[r2SCAN+rVV10] Ba2BiMnS5 (space group Cmc21): nearest neighbours (Mn–S) = 2.21 Å, nearest neighbours (Bi–S) = 2.57 Å, nearest neighbours (Ba–S) = 3.14 Å
[r2SCAN+rVV10] Ba2ThBe2As4 (space group C2/m): nearest neighbours (Be–As) = 2.33 Å, nearest neighbours (Th–As) = 2.92 Å, nearest neighbours (Ba–As) = 3.28 Å
[r2SCAN] Ti4SnC2S (space group P-6m2): nearest neighbours (Ti–C) = 2.13 Å, nearest neighbours (Ti–S) = 2.49 Å, nearest neighbours (Ti–Sn) = 2.96 Å
[r2SCAN+rVV10] ZrTa2Se6 (space group C2/m): nearest neighbours (Ta–Se) = 2.59 Å, nearest neighbours (Zr–Se) = 2.66 Å
[r2SCAN] Ta2NbPd8 (space group C2/m): nearest neighbours (Ta–Pd) = 2.66 Å, nearest neighbours (Nb–Pd) = 2.77 Å
[r2SCAN] CaCu6Au6 (space group Immm): nearest neighbours (Cu–Cu) = 2.56 Å, nearest neighbours (Cu–Au) = 2.63 Å, nearest neighbours (Ca–Au) = 2.99 Å
[r2SCAN] Sr2(CN2)Br2 (space group C2/m): nearest neighbours (C–N) = 1.23 Å, nearest neighbours (Sr–N) = 2.64 Å, nearest neighbours (Sr–Br) = 3.13 Å
[r2SCAN] Nd3Os (space group Pnma): nearest neighbours (Nd–Os) = 2.82 Å
[r2SCAN+rVV10] Rb2Ca3Br8 (space group C2/m): nearest neighbours (Ca–Br) = 2.85 Å, nearest neighbours (Rb–Br) = 3.35 Å
[r2SCAN] Cr2CoIr8 (space group C2/m): nearest neighbours (Cr–Ir) = 2.63 Å, nearest neighbours (Ir–Ir) = 2.66 Å, nearest neighbours (Co–Ir) = 2.68 Å
[r2SCAN] GdAu2(SO4)4 (space group C2/m): nearest neighbours (S–O) = 1.45 Å, nearest neighbours (Au–O) = 2.00 Å, nearest neighbours (Gd–O) = 2.41 Å
[r2SCAN] La12Mn5C15 (space group P-62m): nearest neighbours (C–C) = 1.34 Å, nearest neighbours (Mn–C) = 1.76 Å, nearest neighbours (La–C) = 2.57 Å
[r2SCAN] K4RhO4 (space group C2/m): nearest neighbours (Rh–O) = 1.91 Å, nearest neighbours (K–O) = 2.64 Å
[r2SCAN] SrAg5Se4 (space group Immm): nearest neighbours (Ag–Se) = 2.65 Å, nearest neighbours (Sr–Se) = 3.08 Å
[r2SCAN+rVV10] KH2SCl (space group Pmma): nearest neighbours (H–S) = 1.36 Å, nearest neighbours (H–Cl) = 2.39 Å, nearest neighbours (K–Cl) = 3.10 Å
[r2SCAN] GdTbZn2As2O2 (space group P4mm): nearest neighbours (Tb–O) = 2.26 Å, nearest neighbours (Gd–O) = 2.28 Å, nearest neighbours (Zn–As) = 2.54 Å
[r2SCAN] CuAm2(SO4)2(TeO3)2 (space group P-1): nearest neighbours (S–O) = 1.46 Å, nearest neighbours (Te–O) = 1.89 Å, nearest neighbours (Cu–O) = 1.94 Å, nearest neighbours (Am–O) = 2.37 Å
[r2SCAN] GdPt2 (space group Fd-3m): nearest neighbours (Pt–Pt) = 2.71 Å, nearest neighbours (Gd–Pt) = 3.18 Å
[r2SCAN] HfZr3Co4 (space group Pmmm): nearest neighbours (Hf–Co) = 2.75 Å, nearest neighbours (Zr–Co) = 2.76 Å
[r2SCAN] SrNi3Cu9 (space group C2/m): nearest neighbours (Ni–Cu) = 2.38 Å, nearest neighbours (Ni–Ni) = 2.38 Å, nearest neighbours (Cu–Cu) = 2.42 Å, nearest neighbours (Sr–Cu) = 3.00 Å
[r2SCAN] Li4Mg2HgGa (space group P-4m2): nearest neighbours (Li–Li) = 2.81 Å, nearest neighbours (Li–Mg) = 2.81 Å, nearest neighbours (Mg–Ga) = 2.81 Å, nearest neighbours (Li–Hg) = 2.87 Å
[r2SCAN+rVV10] AgPbI3 (space group Cmc21): nearest neighbours (Ag–I) = 2.83 Å, nearest neighbours (Pb–I) = 3.11 Å
[r2SCAN] LaNi2ZnAl4 (space group Immm): nearest neighbours (Ni–Zn) = 2.32 Å, nearest neighbours (Ni–Al) = 2.40 Å, nearest neighbours (La–Ni) = 3.20 Å
[r2SCAN+U] RbFe(SeO4)2 (space group P321): nearest neighbours (Se–O) = 1.62 Å, nearest neighbours (Fe–O) = 2.02 Å, nearest neighbours (Rb–O) = 3.06 Å
[r2SCAN] Pr2Pd2In (space group P4/mbm): nearest neighbours (Pd–Pd) = 2.81 Å, nearest neighbours (Pr–Pd) = 2.94 Å, nearest neighbours (Pd–In) = 3.10 Å
[r2SCAN] BiPtInO6 (space group P42nm): nearest neighbours (Pt–O) = 2.00 Å, nearest neighbours (Bi–O) = 2.13 Å, nearest neighbours (In–O) = 2.13 Å
[r2SCAN] NaCaYH6 (space group P-6): nearest neighbours (Y–H) = 2.23 Å, nearest neighbours (Na–H) = 2.24 Å, nearest neighbours (Ca–H) = 2.29 Å
[r2SCAN+rVV10] Rb4H2IBr (space group P2/m): nearest neighbours (Rb–H) = 3.06 Å, nearest neighbours (Rb–Br) = 3.43 Å, nearest neighbours (Rb–I) = 3.52 Å
[r2SCAN+rVV10] Ba2CeNpS6 (space group P21/c): nearest neighbours (Np–S) = 2.66 Å, nearest neighbours (Ce–S) = 2.69 Å, nearest neighbours (Ba–S) = 3.15 Å
[r2SCAN] ZrPtGa (space group P-62c): nearest neighbours (Pt–Ga) = 2.61 Å, nearest neighbours (Zr–Pt) = 2.79 Å
[r2SCAN] Zr4CON2 (space group P2/m): nearest neighbours (Zr–N) = 2.24 Å, nearest neighbours (Zr–C) = 2.29 Å, nearest neighbours (Zr–O) = 2.36 Å
[r2SCAN+rVV10] FrBr (space group Fm-3m): nearest neighbours (Fr–Br) = 3.68 Å